Calculated properties

| Formula | Space group | Functional | Result |
|---|---|---|---|
| orthorhombic Sr3Ni3Cu | Cmcm | DFT (r2SCAN) | electronic density of states at the Fermi level N(E_F) 0.64 per eV per atom |
| tetragonal CaPt2Al2 | P4/nmm | DFT (r2SCAN) | ε_2^inter(0.5 eV) 91; ε_2^inter(0.75 eV) 67; ε_2^inter(1 eV) 53; ε_2^inter(1.25 eV) 35; ε_2^inter(1.5 eV) 29; ε_2^inter(2 eV) 14 |
| ErAsSe | Pnma | DFT (r2SCAN) | λ at the reflectance dip 420 nm; dip reflectivity R_dip 30 % |
| rhombohedral PbCd2NpO6 | R3 | DFT (r2SCAN) | effective mass of electrons in the (001) plane 5.1 m_e; electron effective mass along c 11 m_e |
| Mg4Pt2GaAl | P-6m2 | DFT (r2SCAN) | Al quadrupolar coupling constant C_Q (absolute value) 19.0 MHz; highest-frequency Al NQR line 5.70 MHz |
| tetragonal Hf2ZrCo | P4/mmm | DFT (r2SCAN) | σ_abs/V for a small spherical nanoparticle in water at λ = 400–700 nm 14 μm²/μm³; σ_abs/V for a small spherical nanoparticle in water at λ = 700–1350 nm 5.0 μm²/μm³ |
| orthorhombic CaIrIn4 | Pmma | DFT (r2SCAN) | average Bader charge of Ca 1.38 e; average Bader charge of Ir -1.46 e; average Bader charge of In 0.02 e |
| SrAgBi | Pnma | r2SCAN+rVV10 | avg. Bader vol. (Sr) 20.6 Å^3; avg. Bader vol. (Ag) 25.8 Å^3; avg. Bader vol. (Bi) 39.6 Å^3 |
| monoclinic Tl3Y2PuS6 | C2/m | hybrid DFT (HSE06) | calculated band gap E_g 2.3 eV |
| monoclinic ScInCrCl6 | C2 | r2SCAN+U+rVV10 | T_CW 3.5 K |
| monoclinic Ba3SrCa2S6 | C2/m | r2SCAN+rVV10 | elastic tensor component C46 11.4 GPa |
| tetragonal YPd2Pt | P4/mmm | DFT (r2SCAN) | avg. Bader vol. (Y) 12.8 Å^3; avg. Bader vol. (Pd) 17.6 Å^3; avg. Bader vol. (Pt) 20.7 Å^3 |
| YIn3Np2Te6 | C2/m | r2SCAN+rVV10 | magnetic moment per atom 0.0 Bohr magnetons per atom |
| hexagonal Hf4C2SbS | P-6m2 | DFT (r2SCAN) | 5d orbital population per Hf atom (occupied states) 3.0; occupied Hf 5d band centre relative to E_F -3.79 eV; 2p orbital population per C atom (occupied states) 3.4; occupied C 2p band centre relative to E_F -3.88 eV; 5s orbital population per Sb atom (occupied states) 1.5; occupied Sb 5s band centre relative to E_F -10.11 eV |
| triclinic C24H27N3O8SZn | P1 | r2SCAN+rVV10 | VB1–VB2 splitting 0.03 eV |
| tetragonal CaAgSeF | P4/nmm | DFT (r2SCAN) | conduction-band effective mass 0.32 m_e |